HfSn2Se6 [C2/m] by r2SCAN+rVV10 → mean Hf-site bond distance (CN = 6) 2.688 Å